Calculated properties

1. zirconium(IV) sulfide (ZrS2) (P-3m1): LDA Voigt–Reuss–Hill shear modulus 32.93 GPa, VRH-averaged elastic modulus E 80.09 GPa, single-crystal elastic constant C11 149.9 GPa, single-crystal elastic constant C12 31.37 GPa, single-crystal elastic constant C13 11.86 GPa
2. RuBiO3 (R3m): r2SCAN formation enthalpy -0.98 eV/atom
3. Pb2TlIr2 (P-3m1): PBEsol a-axis length 4.701 Å, lattice constant c 5.585 Å, density 15.59 g/cm^3, mean nearest-neighbour (NN) spacing 2.803 Å, min. Pb–1NN distance 2.790 Å, longest center-to-vertex distance in the Pb coordination polyhedron 3.321 Å
4. Na2ZnBr4 (Pnma), -0.75% biaxial strain in the (001) plane: optB86b-vdW calculated minimum direct band gap 3.753 eV
5. ordered Hg0.5Zn0.5Se (P3m1), at the lattice parameters of HgZnS2: PBEsol mean nearest-neighbour (NN) spacing 2.383 Å, average of the 4 shortest interatomic distances from the Se site 2.442 Å
6. Al5GaN6 (R32): MACE-MPA-0+D3(BJ) (machine-learned potential) single-crystal elastic constant C44 193.7 GPa, ν_VRH 0.279, longitudinal sound velocity v_l (polycrystalline) 9.764 km s⁻¹, transverse elastic wave velocity in the polycrystal 5.404 km s⁻¹, Debye temperature from elastic constants 834.6 K
7. Pb2SbVO6 (Amm2), +2.25% biaxial strain in the (100) plane: PBE volume 20.1 A^3/atom
8. Al2GaN3 (P3m1), uniaxial strain ∥ [0001]: +2%: PBE (remark: doubtful) hole effective mass (harmonic mean over directions) 0.545 m_e
9. SnGe2SiO8 (C2/m), (001) biaxial strain, ε = -0.5%: PBEsol+D3 average electron effective mass 0.26 m_e
10. Hf2SSe2Te (P3m1): r2SCAN+rVV10 (remark: doubtful) N(E) within ~0.2 eV of E_F 0.120 states/eV per atom
11. Ni9PtFeMn (P4mm), (110) biaxial strain, ε = -2.4%: r2SCAN N(E) within ~0.4 eV of E_F 0.805 states/eV per atom, spin polarization around the Fermi energy -55.91 %, maximum local spin moment 3.538 μB
12. Ga7PAs6 (R3): PBEsol+D3(BJ) calculated minimum direct band gap 0.592 eV